DFT results

PdSn4 (Ccce), -1.5% uniaxial strain along [001], other dimensions held by DFT-PBEsol => density of electronic states g(E) within roughly 0.2 eV on either side of the Fermi level 0.351 states/eV per atom, strain energy 2.069 meV atom⁻¹, uniaxial tensile stress (negative in compression) -1.748 GPa
Mo2ReS5Se, sheet, +2% uniaxial strain along a shortest lattice vector by DFT-PBE => density of electronic states g(E) within roughly 0.2 eV on either side of the Fermi level 0.442 states/eV per atom, strain energy 2.720 meV atom⁻¹, 2D uniaxial stress σ (positive in tension) 1.416 N/m
BaFe2HfO6 (R32) by DFT (LDA) => density of electronic states g(E) within roughly 0.2 eV on either side of the Fermi level 0.538 states/eV per atom, spin polarization near the Fermi level -47.18 %, largest atomic spin magnetic moment 3.179 μB
hexagonal CoCu (#187), -0.8% (11-20) biaxial strain by DFT-PBEsol => density of electronic states g(E) within roughly 0.2 eV on either side of the Fermi level 1.061 states/eV per atom, mean carrier speed at the Fermi energy 3.082 10⁵ m/s, spin polarization near the Fermi level -67.61 %, largest atomic spin magnetic moment 1.599 μB, strain energy 1.439 meV atom⁻¹, mean in-plane stress σ∥ (positive = tensile) -2.342 GPa
Hf2Nb2TiC5 (I4mm), at 8 GPa by LDA (VWN) => density of electronic states g(E) within roughly 0.2 eV on either side of the Fermi level 0.279 states/eV per atom
SrPd5 (P6/mmm) by DFT-PBEsol => density of electronic states g(E) within roughly 0.2 eV on either side of the Fermi level 0.862 states/eV per atom
hexagonal CdIn2GeO6 (#187), pressurized to 7.5 GPa by DFT-PBEsol => density of electronic states g(E) within roughly 0.2 eV on either side of the Fermi level 0.087 states/eV per atom
orthorhombic Au3CuSn2 (#71) by DFT-PBE (remark: doubtful: it relaxed to a cell whose proportions differ from the given one's by over 8%) => density of electronic states g(E) within roughly 0.2 eV on either side of the Fermi level 0.333 states/eV per atom
NiPd2Zn (P4/mmm) by AM05 => density of electronic states g(E) within roughly 0.2 eV on either side of the Fermi level 0.803 states/eV per atom, mean carrier speed at the Fermi energy 2.745 10⁵ m/s, spin polarization near the Fermi level -20.57 %
tetragonal VTiTaC3 (#107), +1.6% biaxial strain in (001), no Poisson relaxation by DFT-PBEsol => density of electronic states g(E) within roughly 0.2 eV on either side of the Fermi level 0.449 states/eV per atom, strain energy 11.97 meV atom⁻¹, mean in-plane stress σ∥ (positive = tensile) 11.59 GPa
TiVSe2Te2, sheet, +2% biaxial strain in its plane by DFT (LDA) => density of electronic states g(E) within roughly 0.2 eV on either side of the Fermi level 0.635 states/eV per atom, spin polarization near the Fermi level 48.92 %, largest atomic spin magnetic moment 1.009 μB
RuCoSi4 (R-3m) by vdW-DF-cx => density of electronic states g(E) within roughly 0.2 eV on either side of the Fermi level 0.345 states/eV per atom
Ni3Zn3GaSb (Amm2) by LAK => density of electronic states g(E) within roughly 0.2 eV on either side of the Fermi level 0.385 states/eV per atom
tetragonal Cd2SSe (#129) by rev-vdW-DF2 (remark: doubtful) => density of electronic states g(E) within roughly 0.2 eV on either side of the Fermi level 0.111 states/eV per atom
MoReS4, sheet, -3% biaxial strain in its plane by r²SCAN+SOC => density of electronic states g(E) within roughly 0.2 eV on either side of the Fermi level 0.405 states/eV per atom
fluorite-type PtGa2 (#225) by RPBE => density of electronic states g(E) within roughly 0.2 eV on either side of the Fermi level 0.437 states/eV per atom, mean carrier speed at the Fermi energy 9.408 10⁵ m/s
monoclinic Co3Pd (#12), ferromagnetic by DFT-PBE => density of electronic states g(E) within roughly 0.2 eV on either side of the Fermi level 0.954 states/eV per atom, mean carrier speed at the Fermi energy 3.163 10⁵ m/s, spin polarization near the Fermi level -71.88 %, largest atomic spin magnetic moment 1.847 μB
B2 PdIn by DFT-r2SCAN => density of electronic states g(E) within roughly 0.2 eV on either side of the Fermi level 0.315 states/eV per atom, mean carrier speed at the Fermi energy 11.04 10⁵ m/s, G_Hill 33.93 GPa, Hill-averaged Young's modulus 93.81 GPa, c11 154.4 GPa, c12 122.3 GPa
tetragonal Fe2Pd3Ag3 (#99) by DFT-PBE (remark: doubtful) => density of electronic states g(E) within roughly 0.2 eV on either side of the Fermi level 1.224 states/eV per atom
tetragonal Ti5C2N3 (#139), uniaxially strained by +3% along [001] by DFT (LDA) => density of electronic states g(E) within roughly 0.2 eV on either side of the Fermi level 0.359 states/eV per atom
cubic Ca3BaS (#221) by DFT-r2SCAN => density of electronic states g(E) within roughly 0.2 eV on either side of the Fermi level 0.635 states/eV per atom
hexagonal MoP by TPSS => density of electronic states g(E) within roughly 0.2 eV on either side of the Fermi level 0.383 states/eV per atom, mean carrier speed at the Fermi energy 6.296 10⁵ m/s
rhombohedral GaBSb2 (#160) by DFT-PBEsol => density of electronic states g(E) within roughly 0.2 eV on either side of the Fermi level 0.065 states/eV per atom
trigonal TaNbCN (#156) by DFT-PBEsol => density of electronic states g(E) within roughly 0.2 eV on either side of the Fermi level 0.406 states/eV per atom, mean carrier speed at the Fermi energy 4.562 10⁵ m/s